| formula | symmetry | case | method | remark | ionization potential (IP) [eV] |
|---|---|---|---|---|---|
| SnGe3 | R3m | (11-20) surface, 6.3 Å film, hydrogen-capped | LDA | - | 4.66 |
| BiGaInSb | R3m, rhombohedral | (11-20) facet, film thickness 9.1 Å | PBEsol | - | 4.36 |
| HfSTe | - | sheet, under +2% of biaxial strain in its plane | PBE | - | 4.78 |
| HfPtS2Se2 | Pm | sheet, 2 layers | rev-vdW-DF2 | doubtful | 5.95 |
| ordered Sc₀.₅Al₀.₅N | I4₁/amd, tetragonal | (001) facet, film thickness 6.3 Å | PBE | - | 3.67 |
| Sb₂SeTe₂ | R3m, rhombohedral | 2D slab, N = 2 layers | PBE+D3(BJ) | doubtful | 5.24 |
| BeO (beryllium oxide) | P4₂/mnm, tetragonal | (110) facet, film thickness 8.2 Å | r²SCAN | doubtful: the cell's symmetry or starting geometry may have kept it from a lower structure | 5.36 |
| AsIn₃P₂ | Imm2, orthorhombic | (100) facet, film thickness 8.4 Å | PBE0 | - | 5.88 |